| formula | symmetry | method | result |
|---|---|---|---|
| BaCu<sub>2</sub>Ga<sub>3</sub> | #191 | DFT (r2SCAN) | resistivity times mean free path along worst axis 13.7 ×10⁻¹⁶ Ω m² |
| Hf4NiZn | P4/mcc | DFT (r2SCAN) | resistivity times mean free path along worst axis 14.0 ×10⁻¹⁶ Ω m² |
| SrV7O12 | C2/m | r2SCAN+U | resistivity times mean free path along worst axis 377 ×10⁻¹⁶ Ω m²; spin polarisation of current 100 % |
| Ti12PtAl3 | P4/mmm | DFT (r2SCAN) | resistivity times mean free path along worst axis 31.3 ×10⁻¹⁶ Ω m² |
| Sr<sub>3</sub>Nb<sub>2</sub>MoO<sub>9</sub> | #164 | r2SCAN+U | resistivity times mean free path along worst axis 48.8 ×10⁻¹⁶ Ω m²; spin polarisation of current -100 % |
| Ta<sub>5</sub>Ga<sub>2</sub>Al | #140 | DFT (r2SCAN) | resistivity times mean free path along worst axis 34.0 ×10⁻¹⁶ Ω m² |
| LaCoAl | #62 | DFT (r2SCAN) | resistivity times mean free path along worst axis 34.1 ×10⁻¹⁶ Ω m² |
| ScNi<sub>2</sub>Ag | #123 | DFT (r2SCAN) | resistivity times mean free path along worst axis 66.0 ×10⁻¹⁶ Ω m² |
| Sr<sub>2</sub>Ni<sub>2</sub>Ir | #15 | DFT (r2SCAN) | resistivity times mean free path along worst axis 35.9 ×10⁻¹⁶ Ω m² |
| Sc<sub>4</sub>Ni<sub>2</sub>AlGe<sub>4</sub> | #12 | DFT (r2SCAN) | resistivity times mean free path along worst axis 63.9 ×10⁻¹⁶ Ω m² |
| ScZn11 | I41/amd | DFT (r2SCAN) | resistivity times mean free path along worst axis 24.9 ×10⁻¹⁶ Ω m² |
| Ba3Sr4Ag4 | Immm | DFT (r2SCAN) | resistivity times mean free path along worst axis 35.1 ×10⁻¹⁶ Ω m²; spin polarisation of current 0.0 % |
| Ag<sub>4</sub>ZnGa<sub>4</sub> | #139 | DFT (r2SCAN) | resistivity times mean free path along worst axis 14.6 ×10⁻¹⁶ Ω m² |
| Zr<sub>2</sub>CSb | #194 | DFT (r2SCAN) | resistivity times mean free path along worst axis 18.2 ×10⁻¹⁶ Ω m² |
| Zr2NbBi | P4/mmm | DFT (r2SCAN) | resistivity times mean free path along worst axis 16.9 ×10⁻¹⁶ Ω m² |
| La<sub>2</sub>InBi | #63 | r2SCAN+rVV10 | resistivity times mean free path along worst axis 251 ×10⁻¹⁶ Ω m² |